r²SCAN gives CaHgTi2O6 (Pmc21) a volume per atom of 11 Å3/atom.
r2SCAN+U gives GaFeZnO4 (Imma, #74) a calculated band gap of 2.0 eV.
r²SCAN predicts that Zr7MgO15 (P-1, #2) has a calculated direct gap Eg^dir of 4.16 eV.
G₀W₀@r2SCAN (with r2SCAN's spin-orbit coupling added) predicts that ZnCdTe2 (P-4m2, #115) has a calculated direct QP gap (G₀W₀+SOC) of 1.80 eV and a calculated Eg,dir − Eg (G0W0+SOC) of 0.00 eV.
fully quasi-harmonic phonons in HSE06 (with r2SCAN's k-mesh correction) gives AlSbO4 (Cmmm, #65) an average linear thermal expansion coefficient at room temperature (HSE06, full QHA) of 4.6 ppm/°C.
r²SCAN predicts that the NiNdGe2(131) surface (Cmcm, #63) (nonmagnetic calculation) has an E_surf of 1.1 J m⁻².
r²SCAN gives YZr9O20 (P1) a calculated band gap of 1.0 eV.
r²SCAN gives the AlGaO3(0001) surface (R-3, #148) an E_surf of 1.2 J m⁻².
r²SCAN predicts that CuPdBa2 (P63/mmc, #194) (spin-orbit: if heavy) has an electrical resistivity due to phonon scattering at room temperature in the direction of highest conductivity (r²SCAN plus any spin-orbit coupling correction) of 28.54 uOhm cm, a r2SCAN electrical resistivity anisotropy ratio (max/min, including any SOC correction) of 1.22, a ρph(77 K) from Ziman's formula (r2SCAN, with any SOC correction) of 6.72 uOhm cm, a relative increase in electron-phonon resistivity with temperature at room temperature in r²SCAN (spin-orbit correction included, if any) of 0.341 % per K, a Drude relaxation time at room temperature (r2SCAN, with any spin-orbit correction) of 14.0 fs and a Drude plasma frequency calculated with r2SCAN of 3.39 eV.
r²SCAN gives GaBeB (F-43m, #216) an incompressibility of 147 GPa.
r²SCAN predicts that GaCu2Mg (P63/mmc, #194) has a heat of formation of -0.2 eV/atom.
r²SCAN gives ZnGeTeO6 (P321, #150) a volume per atom of 11 Å3/atom.
HSEsol gives AlHg4Tl2Cl9 (P1, #1) an electronic contribution to the dielectric constant of 3.45, a frequency of the lowest-lying optic mode at the zone centre of 13 1/cm and a wavenumber of the highest vibrational mode at the Brillouin zone center with TO–LO splitting of 523 1/cm.
r²SCAN gives the (0001) surface of CaZn2N2 (P-3m1) an E_surf of 0.9 J m⁻².
Boltzmann equation in PET-MAD, on a structure that the potential relaxed and DFT didn't, with Na's mass set to 39.1 predicts that Na4Cu2O3 (Cmcm) (temperature: 300, mass of: Na, mass: 39.1) has a mean phonon thermal conductivity at room temperature from ML-potential Boltzmann transport with mass substitution on one element of 3.48 W/m·K, a maximum directional κ_lat at room temperature from the phonon BTE with an ML potential and an artificial mass for one element of 3.91 W/m·K, a lattice thermal conductivity along the least conductive direction at room temperature (BTE, machine-learned potential, atomic mass of one element changed) of 3.03 W/m·K, a MLIP-BTE phonon thermal conductivity anisotropy factor (highest/lowest direction) at room temperature with one element's atomic mass modified of 1.29, an average isotopically pure lattice thermal conductivity at room temperature (BTE, machine-learning potential, atomic mass of one element changed) of 3.49 W/m·K and a mean relative phonon linewidth at room temperature (BTE, machine-learning potential, one element's mass changed) of 2.85 %.
Boltzmann equation in r2SCAN gives Mg2CaP2 (P-3m1, #164) (temperature: 300) an isotropic average of the lattice thermal conductivity at room temperature at the r2SCAN level of 8.4 W/m·K, a minimum over directions of the lattice thermal conductivity κl at room temperature from r2SCAN Boltzmann transport of 7.74 W/m·K, a r2SCAN Boltzmann-transport lattice thermal conductivity anisotropy (highest/lowest direction) at room temperature of 1.13, an average relative linewidth ⟨Γ/ω⟩ at room temperature from the r2SCAN phonon Boltzmann equation of 1.09 % and a relative coherence contribution to the lattice thermal conductivity at room temperature (BTE, r2SCAN) of 1.33 %.